{"compound": "baddeleyite (ZrO2)", "system": "Si–Y defect pair (Si_Zr–Y_Zr), charge 0, spin 1/2, about C1 symmetry, nucleus: Zr with 7 O at 2.05 to 2.27 Å, 2.27 Å from the atom with the most spin", "method": "PBEsol on HSE06 geometries", "remark": "a lower, rearranged state exists; the isotropic part lacks core polarization", "anisotropic component (A∥ − A_iso)/2 of the ⁹¹Zr hyperfine tensor [MHz]": 0.29}